Within DFT-HSE06, TiCo3 in Fm-3m (remark: doubtful) is found to have a calculated band gap of 0.00 eV.